Relaxed structures from a DFT study of a neutral Al atom on Si's site in clean Si(001)-2×1, strained by +3.0% in its plane

They can include metastable forms and reference structures, such as a clean host or a free molecule. Learned potentials proposed many of the starting structures, and made any amorphous part.

A slab (AlH32Si223, net moment 1 μB), relaxed in r2SCAN+rVV10 with the first 64 atoms held:
256
Lattice="15.836 0 0 0 15.836 0 0 0 30" pbc="T T F"
H 1.154 1.98 6
H 2.805 1.98 6
H 5.113 1.98 6
H 6.764 1.98 6
H 9.072 1.98 6
H 10.723 1.98 6
H 13.031 1.98 6
H 14.682 1.98 6
H 1.154 5.939 6
H 2.805 5.939 6
H 5.113 5.939 6
H 6.764 5.939 6
H 9.072 5.939 6
H 10.723 5.939 6
H 13.031 5.939 6
H 14.682 5.939 6
H 1.154 9.898 6
H 2.805 9.898 6
H 5.113 9.898 6
H 6.764 9.898 6
H 9.072 9.898 6
H 10.723 9.898 6
H 13.031 9.898 6
H 14.682 9.898 6
H 1.154 13.857 6
H 2.805 13.857 6
H 5.113 13.857 6
H 6.764 13.857 6
H 9.072 13.857 6
H 10.723 13.857 6
H 13.031 13.857 6
H 14.682 13.857 6
Si 0 1.98 6.942
Si 3.959 1.98 6.942
Si 7.918 1.98 6.942
Si 11.877 1.98 6.942
Si 0 5.939 6.942
Si 3.959 5.939 6.942
Si 7.918 5.939 6.942
Si 11.877 5.939 6.942
Si 0 9.898 6.942
Si 3.959 9.898 6.942
Si 7.918 9.898 6.942
Si 11.877 9.898 6.942
Si 0 13.857 6.942
Si 3.959 13.857 6.942
Si 7.918 13.857 6.942
Si 11.877 13.857 6.942
Si 0 0 8.273
Si 3.959 0 8.273
Si 7.918 0 8.273
Si 11.877 0 8.273
Si 0 3.959 8.273
Si 3.959 3.959 8.273
Si 7.918 3.959 8.273
Si 11.877 3.959 8.273
Si 0 7.918 8.273
Si 3.959 7.918 8.273
Si 7.918 7.918 8.273
Si 11.877 7.918 8.273
Si 0 11.877 8.273
Si 3.959 11.877 8.273
Si 7.918 11.877 8.273
Si 11.877 11.877 8.273
Si 1.98 0 9.597
Si 5.939 -0.001 9.604
Si 9.897 0 9.597
Si 13.856 -0.001 9.604
Si 1.98 3.959 9.597
Si 5.939 3.959 9.604
Si 9.897 3.959 9.597
Si 13.856 3.959 9.604
Si 1.98 7.918 9.597
Si 5.939 7.918 9.604
Si 9.898 7.918 9.597
Si 13.856 7.918 9.604
Si 1.979 11.878 9.599
Si 5.939 11.877 9.605
Si 9.897 11.877 9.597
Si 13.856 11.877 9.604
Si 1.98 1.979 10.921
Si 5.939 1.979 10.934
Si 9.897 1.979 10.921
Si 13.856 1.979 10.934
Si 1.98 5.938 10.922
Si 5.939 5.938 10.935
Si 9.897 5.939 10.921
Si 13.856 5.938 10.935
Si 1.98 9.898 10.922
Si 5.939 9.897 10.935
Si 9.897 9.898 10.922
Si 13.856 9.897 10.936
Si 1.98 13.859 10.925
Si 5.94 13.856 10.936
Si 9.897 13.856 10.922
Si 13.855 13.856 10.935
Si 0.008 1.979 12.254
Si 3.953 1.979 12.255
Si 7.926 1.979 12.256
Si 11.868 1.98 12.255
Si 0.007 5.937 12.255
Si 3.952 5.938 12.256
Si 7.926 5.938 12.257
Si 11.868 5.939 12.256
Si 0.008 9.897 12.256
Si 3.952 9.898 12.257
Si 7.926 9.897 12.258
Si 11.868 9.898 12.257
Si 0.005 13.859 12.257
Si 3.954 13.857 12.259
Si 7.927 13.856 12.259
Si 11.867 13.857 12.258
Si 0.004 0.003 13.586
Si 3.951 0.002 13.586
Si 7.928 0.001 13.587
Si 11.86 0.002 13.585
Si 0.011 3.956 13.582
Si 3.951 3.958 13.583
Si 7.93 3.958 13.584
Si 11.865 3.959 13.583
Si 0.008 7.916 13.584
Si 3.947 7.918 13.584
Si 7.927 7.917 13.586
Si 11.862 7.918 13.584
Si 0.016 11.878 13.583
Si 3.955 11.876 13.587
Si 7.933 11.876 13.587
Si 11.868 11.878 13.587
Si 5.941 0.003 14.894
Si 9.893 0.005 14.944
Si 13.846 0.01 14.89
Si 1.981 3.954 14.932
Si 5.941 3.958 14.887
Si 9.898 3.96 14.938
Si 13.857 3.959 14.884
Si 1.978 7.914 14.935
Si 5.935 7.916 14.889
Si 9.894 7.917 14.941
Si 13.851 7.918 14.885
Si 1.985 11.875 14.937
Si 5.947 11.874 14.893
Si 9.901 11.876 14.943
Si 13.863 11.882 14.884
Si 1.977 15.832 14.931
Si 5.941 1.985 16.213
Si 13.838 1.99 16.214
Si 5.934 5.936 16.205
Si 13.851 5.936 16.2
Si 5.945 9.892 16.21
Si 13.862 9.901 16.198
Si 5.945 13.856 16.207
Si 13.864 13.864 16.2
Si 1.974 1.972 16.266
Si 9.891 1.986 16.285
Si 1.978 5.932 16.271
Si 9.893 5.937 16.279
Si 1.983 9.893 16.274
Si 9.9 9.895 16.284
Si 1.989 13.856 16.274
Si 9.901 13.859 16.279
Si 3.989 1.966 17.56
Si 7.881 1.996 17.588
Si 11.895 2.005 17.594
Si 15.79 1.973 17.555
Si 3.992 5.924 17.567
Si 7.873 5.937 17.571
Si 11.913 5.938 17.568
Si 15.794 5.934 17.557
Si 4.001 9.887 17.568
Si 7.883 9.886 17.582
Si 11.927 9.903 17.564
Si 15.801 9.895 17.564
Si 4.007 13.85 17.571
Si 7.884 13.858 17.575
Si 11.925 13.87 17.561
Si 15.808 13.86 17.562
Si 7.884 0.006 18.9
Si 11.944 0.011 18.896
Si 15.807 0.001 18.892
Si 3.975 3.935 18.888
Si 15.751 3.949 18.874
Si 7.833 3.981 18.927
Si 11.873 3.992 18.943
Si 4.025 7.904 18.891
Si 7.884 7.901 18.914
Si 11.957 7.918 18.882
Si 15.804 7.91 18.887
Si 4.005 11.866 18.894
Si 7.861 11.873 18.9
Si 11.931 11.89 18.882
Si 15.791 11.88 18.884
Si 4.03 15.83 18.898
Si 2.005 0.005 20.111
Si 9.919 0.035 20.108
Si 1.932 3.943 20.086
Si 1.998 7.899 20.106
Si 9.943 7.937 20.097
Si 1.975 11.87 20.11
Si 9.901 11.909 20.094
Si 9.83 4.062 20.193
Si 5.964 0.001 20.344
Si 13.883 0.008 20.329
Si 5.879 3.944 20.342
Si 13.834 3.95 20.333
Si 5.945 7.87 20.341
Si 13.884 7.896 20.33
Si 5.927 11.856 20.341
Si 13.861 11.886 20.316
Si 1.972 1.982 21.398
Si 9.889 2.022 21.398
Si 1.937 5.914 21.375
Si 2.013 9.888 21.395
Si 9.945 9.926 21.351
Si 2.007 13.849 21.394
Si 9.929 13.882 21.397
Si 9.915 6.087 21.548
Si 5.947 1.972 21.737
Si 13.865 1.977 21.714
Si 5.855 5.896 21.73
Si 13.902 5.912 21.719
Si 5.946 9.856 21.696
Si 13.888 9.895 21.667
Si 5.934 13.847 21.704
Si 13.855 13.864 21.697
Si 8.08 9.819 22.824
Si 3.833 1.893 22.919
Si 11.757 1.899 22.89
Si 8.068 1.99 22.939
Si 0.123 2.089 22.928
Si 0.133 5.798 22.929
Si 3.77 5.991 22.877
Si 3.856 9.781 22.908
Si 0.128 9.907 22.872
Si 11.81 9.876 22.854
Si 0.119 13.84 22.874
Si 8.031 13.753 22.893
Si 3.845 13.946 22.909
Si 11.765 13.943 22.903
Si 11.855 5.94 22.956
Al 7.865 5.642 23.162
Si 1.032 0.041 23.612
Si 2.907 3.936 23.624
Si 1.024 7.859 23.602
Si 8.974 15.769 23.598
Si 10.858 3.922 23.687
Si 8.853 7.754 23.701
Si 3.159 11.863 23.747
Si 8.812 11.782 23.911
Si 0.872 11.873 23.932
Si 11.115 11.882 23.863
Si 11.162 7.922 24.008
Si 3.251 0.002 24.249
Si 11.191 0.003 24.234
Si 3.239 7.881 24.223
Si 0.687 3.941 24.334
Si 8.687 3.738 24.428

A slab (AlH32Si223, net moment 1 μB), relaxed in r2SCAN+rVV10 with the first 64 atoms held:
256
Lattice="15.836 0 0 0 15.836 0 0 0 30" pbc="T T F"
H 1.154 1.98 6
H 2.805 1.98 6
H 5.113 1.98 6
H 6.764 1.98 6
H 9.072 1.98 6
H 10.723 1.98 6
H 13.031 1.98 6
H 14.682 1.98 6
H 1.154 5.939 6
H 2.805 5.939 6
H 5.113 5.939 6
H 6.764 5.939 6
H 9.072 5.939 6
H 10.723 5.939 6
H 13.031 5.939 6
H 14.682 5.939 6
H 1.154 9.898 6
H 2.805 9.898 6
H 5.113 9.898 6
H 6.764 9.898 6
H 9.072 9.898 6
H 10.723 9.898 6
H 13.031 9.898 6
H 14.682 9.898 6
H 1.154 13.857 6
H 2.805 13.857 6
H 5.113 13.857 6
H 6.764 13.857 6
H 9.072 13.857 6
H 10.723 13.857 6
H 13.031 13.857 6
H 14.682 13.857 6
Si 0 1.98 6.942
Si 3.959 1.98 6.942
Si 7.918 1.98 6.942
Si 11.877 1.98 6.942
Si 0 5.939 6.942
Si 3.959 5.939 6.942
Si 7.918 5.939 6.942
Si 11.877 5.939 6.942
Si 0 9.898 6.942
Si 3.959 9.898 6.942
Si 7.918 9.898 6.942
Si 11.877 9.898 6.942
Si 0 13.857 6.942
Si 3.959 13.857 6.942
Si 7.918 13.857 6.942
Si 11.877 13.857 6.942
Si 0 0 8.273
Si 3.959 0 8.273
Si 7.918 0 8.273
Si 11.877 0 8.273
Si 0 3.959 8.273
Si 3.959 3.959 8.273
Si 7.918 3.959 8.273
Si 11.877 3.959 8.273
Si 0 7.918 8.273
Si 3.959 7.918 8.273
Si 7.918 7.918 8.273
Si 11.877 7.918 8.273
Si 0 11.877 8.273
Si 3.959 11.877 8.273
Si 7.918 11.877 8.273
Si 11.877 11.877 8.273
Si 1.979 -0.001 9.599
Si 5.939 0 9.604
Si 9.897 0 9.598
Si 13.856 0 9.604
Si 1.98 3.959 9.597
Si 5.939 3.959 9.604
Si 9.898 3.959 9.597
Si 13.856 3.959 9.604
Si 1.98 7.918 9.597
Si 5.939 7.918 9.604
Si 9.897 7.918 9.597
Si 13.856 7.918 9.604
Si 1.98 11.877 9.597
Si 5.939 11.877 9.604
Si 9.897 11.877 9.597
Si 13.856 11.877 9.604
Si 1.98 1.979 10.922
Si 5.939 1.98 10.935
Si 9.897 1.98 10.922
Si 13.856 1.98 10.935
Si 1.98 5.939 10.922
Si 5.939 5.939 10.934
Si 9.897 5.939 10.922
Si 13.856 5.939 10.935
Si 1.98 9.898 10.921
Si 5.939 9.898 10.934
Si 9.897 9.898 10.922
Si 13.856 9.898 10.934
Si 1.98 13.854 10.925
Si 5.939 13.857 10.935
Si 9.897 13.856 10.923
Si 13.855 13.857 10.935
Si 0.008 1.98 12.256
Si 3.952 1.98 12.256
Si 7.926 1.98 12.257
Si 11.869 1.98 12.257
Si 0.007 5.939 12.256
Si 3.952 5.94 12.256
Si 7.926 5.938 12.256
Si 11.868 5.939 12.256
Si 0.008 9.898 12.254
Si 3.953 9.898 12.255
Si 7.926 9.897 12.256
Si 11.869 9.897 12.256
Si 0.005 13.853 12.257
Si 3.954 13.857 12.259
Si 7.926 13.855 12.259
Si 11.868 13.856 12.258
Si 3.954 0.002 13.586
Si 7.932 0 13.585
Si 11.868 0 13.585
Si 0.008 3.96 13.584
Si 3.946 3.96 13.583
Si 7.926 3.96 13.586
Si 11.862 3.96 13.584
Si 0.012 7.92 13.582
Si 3.951 7.92 13.584
Si 7.931 7.918 13.584
Si 11.866 7.919 13.585
Si 0.005 11.873 13.587
Si 3.95 11.876 13.586
Si 7.926 11.875 13.588
Si 11.864 11.875 13.586
Si 0.015 15.834 13.582
Si 1.984 0.003 14.936
Si 5.945 0.003 14.891
Si 9.9 0.001 14.939
Si 1.977 3.963 14.935
Si 5.934 3.961 14.889
Si 9.894 3.96 14.939
Si 13.852 3.96 14.886
Si 1.981 7.922 14.934
Si 5.942 7.918 14.887
Si 9.898 7.918 14.939
Si 13.858 7.918 14.886
Si 1.978 11.881 14.932
Si 5.938 11.873 14.897
Si 9.895 11.872 14.939
Si 13.85 11.867 14.895
Si 13.862 15.832 14.883
Si 5.942 1.983 16.209
Si 13.86 1.976 16.196
Si 5.934 5.941 16.205
Si 13.854 5.941 16.203
Si 5.941 9.89 16.214
Si 13.844 9.885 16.22
Si 5.943 13.859 16.208
Si 13.865 13.852 16.201
Si 1.98 1.984 16.274
Si 9.899 1.982 16.279
Si 1.977 5.945 16.273
Si 9.893 5.94 16.279
Si 1.976 9.905 16.268
Si 9.893 9.893 16.283
Si 1.987 13.859 16.273
Si 9.901 13.853 16.273
Si 3.997 1.989 17.567
Si 7.882 1.99 17.577
Si 11.924 1.972 17.561
Si 15.797 1.983 17.563
Si 7.873 5.941 17.57
Si 11.913 5.937 17.568
Si 15.795 5.943 17.563
Si 3.992 5.953 17.568
Si 3.989 9.907 17.562
Si 7.883 9.886 17.585
Si 11.896 9.876 17.594
Si 15.798 9.901 17.565
Si 11.923 13.844 17.558
Si 4.002 13.865 17.573
Si 7.886 13.853 17.569
Si 15.809 13.858 17.564
Si 3.998 0.014 18.9
Si 7.865 0.001 18.89
Si 15.786 0.004 18.889
Si 4.021 3.972 18.889
Si 7.883 3.974 18.91
Si 11.956 3.955 18.881
Si 15.799 3.964 18.889
Si 3.974 7.937 18.894
Si 7.838 7.902 18.92
Si 11.874 7.887 18.938
Si 15.764 7.922 18.889
Si 4.033 11.882 18.893
Si 7.884 11.873 18.901
Si 11.946 11.871 18.897
Si 15.808 11.88 18.893
Si 11.928 15.822 18.879
Si 1.966 0.011 20.125
Si 9.941 3.938 20.094
Si 1.995 3.968 20.103
Si 1.942 7.928 20.121
Si 9.921 11.845 20.108
Si 2.01 11.881 20.101
Si 9.9 15.803 20.092
Si 9.833 7.819 20.189
Si 5.933 0.011 20.328
Si 5.943 4.002 20.336
Si 13.879 3.97 20.334
Si 5.887 7.942 20.333
Si 13.833 7.932 20.328
Si 5.963 11.88 20.345
Si 13.884 11.881 20.332
Si 13.852 15.822 20.317
Si 9.944 1.95 21.349
Si 1.98 2.007 21.412
Si 1.93 5.932 21.399
Si 1.98 9.912 21.403
Si 9.888 9.858 21.398
Si 9.929 13.832 21.399
Si 1.989 13.856 21.394
Si 9.91 5.792 21.539
Si 5.962 2.005 21.678
Si 13.89 1.97 21.674
Si 5.882 5.986 21.709
Si 13.884 5.964 21.704
Si 5.944 9.91 21.739
Si 13.862 9.907 21.707
Si 5.924 13.871 21.707
Si 13.871 13.855 21.711
Si 8.083 2.049 22.825
Si 0.118 1.896 22.9
Si 3.881 2.01 22.893
Si 11.81 1.994 22.851
Si 3.808 5.95 22.859
Si 11.844 5.939 22.949
Si 0.105 6.045 22.913
Si 0.119 9.823 22.913
Si 8.066 9.887 22.937
Si 3.832 10.014 22.925
Si 11.758 9.982 22.888
Si 3.832 13.759 22.916
Si 11.77 13.773 22.901
Si 0.134 13.946 22.903
Si 8.027 13.959 22.893
Al 7.877 6.24 23.158
Si 2.909 7.97 23.616
Si 1.01 11.883 23.613
Si 8.973 11.943 23.593
Si 2.947 15.82 23.603
Si 8.844 4.118 23.7
Si 10.855 7.961 23.685
Si 0.78 3.968 23.752
Si 8.807 0.089 23.92
Si 11.11 15.829 23.864
Si 3.127 3.979 23.971
Si 11.154 3.952 23.991
Si 0.721 0.004 24.242
Si 11.189 11.878 24.23
Si 0.687 7.937 24.267
Si 3.234 11.888 24.284
Si 8.685 8.144 24.432

A slab (AlH32Si223, net moment 1 μB), relaxed in r2SCAN+rVV10 with the first 64 atoms held:
256
Lattice="15.836 0 0 0 15.836 0 0 0 30" pbc="T T F"
H 1.154 1.98 6
H 2.805 1.98 6
H 5.113 1.98 6
H 6.764 1.98 6
H 9.072 1.98 6
H 10.723 1.98 6
H 13.031 1.98 6
H 14.682 1.98 6
H 1.154 5.939 6
H 2.805 5.939 6
H 5.113 5.939 6
H 6.764 5.939 6
H 9.072 5.939 6
H 10.723 5.939 6
H 13.031 5.939 6
H 14.682 5.939 6
H 1.154 9.898 6
H 2.805 9.898 6
H 5.113 9.898 6
H 6.764 9.898 6
H 9.072 9.898 6
H 10.723 9.898 6
H 13.031 9.898 6
H 14.682 9.898 6
H 1.154 13.857 6
H 2.805 13.857 6
H 5.113 13.857 6
H 6.764 13.857 6
H 9.072 13.857 6
H 10.723 13.857 6
H 13.031 13.857 6
H 14.682 13.857 6
Si 0 1.98 6.942
Si 3.959 1.98 6.942
Si 7.918 1.98 6.942
Si 11.877 1.98 6.942
Si 0 5.939 6.942
Si 3.959 5.939 6.942
Si 7.918 5.939 6.942
Si 11.877 5.939 6.942
Si 0 9.898 6.942
Si 3.959 9.898 6.942
Si 7.918 9.898 6.942
Si 11.877 9.898 6.942
Si 0 13.857 6.942
Si 3.959 13.857 6.942
Si 7.918 13.857 6.942
Si 11.877 13.857 6.942
Si 0 0 8.273
Si 3.959 0 8.273
Si 7.918 0 8.273
Si 11.877 0 8.273
Si 0 3.959 8.273
Si 3.959 3.959 8.273
Si 7.918 3.959 8.273
Si 11.877 3.959 8.273
Si 0 7.918 8.273
Si 3.959 7.918 8.273
Si 7.918 7.918 8.273
Si 11.877 7.918 8.273
Si 0 11.877 8.273
Si 3.959 11.877 8.273
Si 7.918 11.877 8.273
Si 11.877 11.877 8.273
Si 1.979 -0.001 9.599
Si 5.939 0 9.604
Si 9.897 0 9.597
Si 13.856 0 9.604
Si 1.98 3.959 9.597
Si 5.939 3.959 9.604
Si 9.898 3.959 9.597
Si 13.856 3.959 9.604
Si 1.98 7.918 9.597
Si 5.939 7.918 9.604
Si 9.897 7.918 9.597
Si 13.856 7.918 9.604
Si 1.98 11.877 9.597
Si 5.939 11.877 9.604
Si 9.897 11.877 9.597
Si 13.856 11.877 9.604
Si 1.98 1.979 10.922
Si 5.939 1.98 10.935
Si 9.897 1.98 10.922
Si 13.856 1.98 10.936
Si 1.979 5.939 10.922
Si 5.939 5.939 10.935
Si 9.897 5.938 10.922
Si 13.856 5.939 10.935
Si 1.98 9.898 10.921
Si 5.94 9.897 10.934
Si 9.897 9.897 10.921
Si 13.856 9.898 10.934
Si 1.98 13.854 10.925
Si 5.94 13.857 10.935
Si 9.897 13.856 10.922
Si 13.855 13.857 10.935
Si 0.008 1.98 12.257
Si 3.952 1.98 12.256
Si 7.926 1.981 12.257
Si 11.868 1.98 12.257
Si 0.007 5.939 12.256
Si 3.952 5.939 12.256
Si 7.926 5.938 12.257
Si 11.868 5.939 12.257
Si 0.008 9.897 12.254
Si 3.953 9.898 12.255
Si 7.927 9.896 12.256
Si 11.868 9.897 12.256
Si 0.005 13.854 12.257
Si 3.954 13.857 12.258
Si 7.927 13.856 12.258
Si 11.867 13.856 12.258
Si 3.954 0.002 13.586
Si 7.933 0.001 13.585
Si 11.868 0 13.586
Si 0.007 3.96 13.585
Si 3.946 3.96 13.584
Si 7.926 3.96 13.587
Si 11.862 3.96 13.586
Si 0.011 7.92 13.582
Si 3.951 7.92 13.583
Si 7.932 7.917 13.584
Si 11.866 7.918 13.585
Si 0.004 11.873 13.585
Si 3.951 11.876 13.585
Si 7.929 11.875 13.585
Si 11.862 11.875 13.585
Si 0.015 15.834 13.582
Si 1.984 0.003 14.936
Si 5.946 0.004 14.89
Si 9.9 0.001 14.942
Si 1.977 3.963 14.936
Si 5.934 3.961 14.89
Si 9.893 3.96 14.942
Si 13.851 3.96 14.888
Si 1.981 7.923 14.933
Si 5.943 7.918 14.886
Si 9.899 7.917 14.941
Si 13.857 7.918 14.886
Si 1.977 11.881 14.93
Si 5.942 11.873 14.892
Si 9.894 11.872 14.941
Si 13.848 11.867 14.892
Si 13.862 15.831 14.883
Si 5.941 1.983 16.21
Si 13.859 1.975 16.197
Si 5.934 5.942 16.206
Si 13.853 5.941 16.204
Si 5.945 9.891 16.21
Si 13.841 9.887 16.217
Si 5.946 13.858 16.204
Si 13.864 13.85 16.199
Si 1.98 1.983 16.274
Si 9.899 1.982 16.284
Si 1.977 5.945 16.273
Si 9.893 5.939 16.283
Si 1.976 9.906 16.266
Si 9.893 9.893 16.285
Si 1.988 13.858 16.272
Si 9.901 13.853 16.276
Si 3.996 1.989 17.568
Si 7.881 1.99 17.58
Si 11.925 1.972 17.565
Si 15.796 1.982 17.564
Si 7.872 5.941 17.572
Si 11.914 5.936 17.572
Si 15.794 5.944 17.563
Si 3.991 5.954 17.569
Si 3.993 9.909 17.554
Si 7.883 9.885 17.587
Si 11.897 9.876 17.595
Si 15.795 9.903 17.56
Si 11.924 13.843 17.56
Si 4.007 13.863 17.566
Si 7.886 13.854 17.57
Si 15.808 13.856 17.561
Si 4 0.008 18.893
Si 7.864 0.001 18.895
Si 15.784 -0.001 18.885
Si 4.017 3.973 18.89
Si 7.881 3.974 18.912
Si 11.958 3.955 18.887
Si 15.8 3.964 18.888
Si 3.977 7.945 18.887
Si 7.836 7.901 18.925
Si 11.874 7.887 18.941
Si 15.76 7.928 18.884
Si 4.039 11.882 18.888
Si 7.885 11.873 18.901
Si 11.947 11.87 18.898
Si 15.808 11.879 18.893
Si 11.929 15.821 18.882
Si 1.968 -0.002 20.11
Si 9.939 3.938 20.095
Si 1.991 3.969 20.107
Si 1.942 7.943 20.103
Si 9.921 11.845 20.109
Si 2.016 11.879 20.095
Si 9.9 15.803 20.095
Si 9.833 7.818 20.193
Si 5.928 0.01 20.332
Si 5.938 4.003 20.337
Si 13.884 3.97 20.341
Si 5.883 7.944 20.337
Si 13.834 7.932 20.331
Si 5.964 11.88 20.345
Si 13.885 11.879 20.333
Si 13.854 15.821 20.32
Si 1.974 1.991 21.398
Si 9.941 1.951 21.351
Si 1.923 5.952 21.381
Si 1.981 9.914 21.4
Si 9.888 9.858 21.399
Si 9.929 13.831 21.401
Si 1.994 13.853 21.387
Si 9.907 5.79 21.542
Si 5.954 2.007 21.682
Si 13.896 1.966 21.681
Si 5.873 5.986 21.714
Si 13.891 5.968 21.711
Si 5.942 9.913 21.742
Si 13.86 9.908 21.71
Si 5.923 13.868 21.71
Si 13.869 13.853 21.712
Si 8.079 2.049 22.827
Si 3.786 5.953 22.846
Si 0.131 1.883 22.902
Si 3.862 2.014 22.883
Si 11.81 1.991 22.851
Si 11.846 5.941 22.95
Si 0.12 6.058 22.913
Si 0.12 9.828 22.916
Si 8.067 9.887 22.939
Si 3.832 10.03 22.937
Si 11.756 9.983 22.891
Si 3.832 13.742 22.925
Si 11.769 13.773 22.904
Si 0.137 13.931 22.898
Si 8.026 13.957 22.895
Al 7.871 6.239 23.162
Si 2.901 7.99 23.616
Si 1.029 11.878 23.619
Si 8.973 11.942 23.598
Si 2.947 15.803 23.603
Si 0.805 3.968 23.737
Si 8.838 4.118 23.706
Si 10.852 7.96 23.684
Si 8.804 0.088 23.922
Si 3.087 3.982 23.924
Si 11.106 15.828 23.865
Si 11.15 3.952 23.982
Si 11.189 11.878 24.235
Si 0.728 15.823 24.223
Si 0.686 7.948 24.268
Si 3.253 11.888 24.329
Si 8.683 8.142 24.435
